{"compound": "AgSn4Se8", "space_group": "R-3m", "method": "r2SCAN+rVV10", "formation energy [eV/atom]": -0.4}
{"compound": "IrMnO4", "space_group": "I4_1md", "method": "r²SCAN", "density [g/cm³]": 8.66, "energy above competing phases [meV/atom]": 18, "cohesive energy [eV/atom]": 5.08}
{"compound": "La2N3Ti", "space_group": "C2/c", "system": "double counting: fixed, bands: pbesol, kelvin: 600", "method": "PBEsol+DMFT at 600 K with a fixed double counting", "magnetic ions' share of the states at the poorer edge of the gap by DMFT, taken as 0 if there is no gap or a wide band sets it [%]": 0.00}
{"compound": "Br8MgRb6", "space_group": "Fm-3m", "method": "r²SCAN", "volume [Å³/atom]": 42}
{"compound": "ZrTa2N", "space_group": "P4/nmm", "method": "r²SCAN", "density [g/cm³]": 12.59, "energy above competing phases [meV/atom]": 36, "cohesive energy [eV/atom]": 7.54, "states at Fermi level [per eV per atom]": 0.62}
{"compound": "CaLuMn4Si4", "space_group": "P4/mmm", "method": "r²SCAN", "volume [Å³/atom]": 17}
{"compound": "Cu11O26V6", "space_group": "P-1", "method": "r2SCAN+U", "bulk modulus [GPa]": 79}
{"compound": "Na13Pb2(104) slab", "space_group": "P-1", "method": "r²SCAN", "work function [eV]": 2.8}
{"compound": "NTi4(001) slab", "space_group": "C2/m", "method": "r²SCAN", "work function [eV]": 4.6}
{"compound": "I8K2Sr3", "space_group": "C2/m", "method": "r2SCAN+rVV10", "net magnetic moment [μB/atom]": 0.0}
{"compound": "Sr2Fe4GeP3", "space_group": "P4mm", "method": "r²SCAN", "mass that the first step takes up as S [%]": 2.8}
{"compound": "Co3GaPr3", "space_group": "Cmcm", "system": "without spin polarization", "method": "r²SCAN", "formation energy [eV/atom]": 0.0}
{"compound": "HfMnGe", "space_group": "Pnma", "system": "(210) surface", "method": "r²SCAN", "surface energy [J/m2]": 1.7}
{"compound": "Li3Ni5O10", "space_group": "P1", "method": "r2SCAN+U", "formation energy [eV/atom]": -1.3}
{"compound": "Fe2Ta", "space_group": "P6_3/mmc", "method": "r²SCAN", "density [g/cm³]": 12.00, "energy above competing phases [meV/atom]": -9, "cohesive energy [eV/atom]": 5.85, "states at Fermi level [per eV per atom]": 0.84}
{"compound": "AlZn2Zr2", "space_group": "Cmmm", "method": "r²SCAN", "density [g/cm³]": 6.34, "energy above competing phases [meV/atom]": 20, "cohesive energy [eV/atom]": 4.01, "states at Fermi level [per eV per atom]": 0.43}
{"compound": "half-Heusler ScPdBi", "space_group": "F-43m", "method": "the RPA on a second structure type (on r2SCAN's orbitals)", "relative energy of the ZrBeSi-type form by the RPA [meV per atom]": 259, "absolute RPA energy difference from the ZrBeSi-type form [meV per atom]": 259}
{"compound": "Ti2AsH", "space_group": "Cmcm", "method": "r²SCAN", "calculated band gap [eV]": 0.0}
{"compound": "L12 Fe3Ga", "method": "r²SCAN", "formation energy [eV/atom]": -0.1}
{"compound": "B2Ir7Y3", "space_group": "R-3m", "method": "r²SCAN", "density [g/cm³]": 14.41, "energy above competing phases [meV/atom]": 32, "cohesive energy [eV/atom]": 7.02, "states at Fermi level [per eV per atom]": 0.85}
{"compound": "AlGaMgSe4", "space_group": "I-4", "method": "AFQMC on cohesion (against r2SCAN+rVV10)", "correction by AFQMC to the cohesive energy [eV per atom]": -0.09}
{"compound": "Cd4ZnS5", "space_group": "I-4", "system": "(210) surface", "method": "r2SCAN+rVV10", "ionization energy [eV]": 6.2}
{"compound": "alpha-dicobalt silicide", "method": "r²SCAN", "bulk modulus [GPa]": 237}
{"compound": "LiO4RbZn3", "space_group": "Cm", "method": "HSE", "calculated least direct gap [eV]": 3.43}